* amorphous form of InGaZnO₄, O atom (bonded to 1 In, 1 Ga and 1 Zn; to 1 In, 1 Ga and 2 Zn without the defect; 2.60 Å from the defect) at an O vacancy holding one H (charge +1; as H on metal; the missing O was bonded to 1 In, 1 Ga and 1 Zn; nearest metals Zn at 1.9 Å, Ga at 2.0 Å, In at 2.2 Å, Ga at 2.6 Å and Ga at 2.9 Å): r²SCAN (remark: not checked against measurements; a learned potential made the glass; without the cell's charged background, about 0.2 eV higher per unit of positive charge; with the core hole its sign may differ) initial-state O 1s binding-energy shift (relative to its element's mean in the defect-free film) -0.07 eV, initial-state O 1s binding-energy shift (relative to the same atom without the defect) 0.00 eV